{"formula": "Fe₆Co₂MnNi", "sg": "P4mm, tetragonal", "xc": "mBEEF", "density of states within about 0.2 eV of the Fermi level [states/eV per atom]": 0.599, "spin polarisation near the Fermi level [%]": -15.32, "largest spin moment on one atom [μB]": 2.928}
{"formula": "AgSnBi₂Te₄", "sg": "P2/m, monoclinic", "case": "at 2 GPa", "xc": "r2SCAN-L", "density of states within about 0.2 eV of the Fermi level [states/eV per atom]": 0.617}
{"formula": "MoMnNi₂", "sg": "I4/mmm, tetragonal", "xc": "DFT (PBEsol)", "density of states within about 0.2 eV of the Fermi level [states/eV per atom]": 0.838, "mean Fermi velocity [10⁵ m/s]": 3.016, "spin polarisation near the Fermi level [%]": -19.14, "shear modulus (Hill average) [GPa]": 106.3, "Young's modulus (Hill average) [GPa]": 277.4, "elastic constant C11 [GPa]": 298.4}
{"formula": "TiPt₂S₅Se", "sg": "P3m1, trigonal", "xc": "rev-vdW-DF2", "density of states within about 0.2 eV of the Fermi level [states/eV per atom]": 0.150}
{"formula": "Ag₃C", "sg": "P6₃22, hexagonal", "case": "on the lattice of Pd3C", "xc": "rSCAN", "density of states within about 0.2 eV of the Fermi level [states/eV per atom]": 0.602}
{"formula": "VCo₂Pb", "sg": "Fm-3m, cubic", "xc": "WC", "density of states within about 0.2 eV of the Fermi level [states/eV per atom]": 1.150, "mean Fermi velocity [10⁵ m/s]": 1.382, "spin polarisation near the Fermi level [%]": 62.08, "largest spin moment on one atom [μB]": 1.001}
{"formula": "MnNbO3", "sg": "R-3c", "xc": "DFT (PBEsol)", "density of states within about 0.2 eV of the Fermi level [states/eV per atom]": 0.357, "spin polarisation near the Fermi level [%]": -54.79, "largest spin moment on one atom [μB]": 4.118}
{"formula": "UIr3", "sg": "Pm-3m", "xc": "DFT (PBEsol)", "density of states within about 0.2 eV of the Fermi level [states/eV per atom]": 0.950, "mean Fermi velocity [10⁵ m/s]": 2.629, "shear modulus (Hill average) [GPa]": 136.8, "Young's modulus (Hill average) [GPa]": 356.2, "elastic constant C11 [GPa]": 464.9, "elastic constant C12 [GPa]": 216.9}
{"formula": "HgZn₅", "sg": "P-62m, hexagonal", "xc": "SCAN", "density of states within about 0.2 eV of the Fermi level [states/eV per atom]": 0.280}
{"formula": "vanadium dioxide(R)", "case": "+0.75% shear strain between [110] and [001]", "xc": "vdW-DF", "density of states within about 0.2 eV of the Fermi level [states/eV per atom]": 0.503, "spin polarisation near the Fermi level [%]": 98.97, "largest spin moment on one atom [μB]": 1.022}
{"formula": "NbWS₄", "sg": "R3m, rhombohedral", "xc": "v2-sregTM", "density of states within about 0.2 eV of the Fermi level [states/eV per atom]": 0.447}
{"formula": "Zr₅Se₄", "sg": "I4/m, tetragonal", "xc": "HSE06 hybrid DFT", "density of states within about 0.2 eV of the Fermi level [states/eV per atom]": 0.533}